Calculations on a neutral indium antisite on the aluminum site (site 2 of 2) in AlInN2 (Pmn21) (32-atom cell, from the pure elements) with r2SCAN+D4 yield an E_form of 3.0 eV.